Calculations on La₁₂Si₅Bi (space group Immm, orthorhombic) with r²SCAN yield a site moments (Bi) of -0.06 μB. Calculations on Sr₆YCr(BO₃)₆ (space group R3̄, rhombohedral) with r2SCAN+U yield a site moments (Cr) of 2.45 μB. With r2SCAN+U, we obtain for Ba₂UMoO₆ (space group Fm3̄m, cubic) a site moments (O) of 0.00 μB. With r²SCAN, we obtain for Ba₃MgPt₂O₉ (space group P3̄m1, trigonal) a site moments (Pt) of 0.31 μB. With r2SCAN+U, we obtain for Gd₂V₂O₇ (space group C2, monoclinic) a site moments (V) of 0.77 μB. With r2SCAN+rVV10, we obtain for TlPuGeS₄ (space group P1̄, triclinic) a site moments (Pu) of 4.76 μB. With r²SCAN, we obtain for Cs₂RbRuF₆ (space group Fm3̄m, cubic) a site moments (Ru) of 0.64 μB. With r2SCAN+rVV10, we obtain for C₁₄H₁₆MnN₂O₆ (space group P2₁/c, monoclinic) a site moments (Mn) of 4.20 μB. With r²SCAN, we obtain for MoNi₈Ir₂ (space group P1̄, triclinic) a site moments (Mo) of -0.06 μB and a site moments (Ir) of 0.39 μB. Calculations on Sc₂Rh (space group I4/mcm, tetragonal) with r²SCAN yield a site moments (Sc) of 0.08 μB. Calculations on K3Y2PaTe6 (space group C2/m) with r2SCAN+rVV10 yield a site moments (Y) of 0.06 μB and a site moments (Pa) of 1.46 μB. Calculations on ordered Zr₀.₅Ti₀.₅Cu (space group P4/mmm, tetragonal) with r²SCAN yield a site moments (Zr) of 0.50 μB, a site moments (Ti) of 0.52 μB and a site moments (Cu) of 0.09 μB. Calculations on GdPtP (space group P6̄m2, hexagonal) with r²SCAN yield a site moments (Gd) of 7.09 μB, a site moments (Pt) of -0.04 μB and a site moments (P) of -0.04 μB. Calculations on LaRhTiO₆ (space group C2, monoclinic) with r²SCAN yield a site moments (Rh) of 0.85 μB. Calculations on Re₃Fe₂ (space group P4₁32, cubic) with r²SCAN yield a site moments (Re) of -0.12 μB and a site moments (Fe) of 2.22 μB. Calculations on TiFe₆Ga (space group Cmmm, orthorhombic) with r²SCAN yield a site moments (Ti) of -1.05 μB and a site moments (Ga) of -0.10 μB.